First-principles data

Crystal	Symmetry	Theory	Remark	Formation enthalpy [eV/atom]
La4NAsSb2	P2/m	PBEsol	-	-1.17
vanadium niobium molybdenum phosphide VNbMoP3	R3, rhombohedral	r2SCAN+SOC	-	-0.87
Al2In3N2P3	R3m, rhombohedral	LDA	doubtful: it includes the strain energy of another functional's geometry	-0.32
RbAuS	P-6m2	MS2	-	-0.55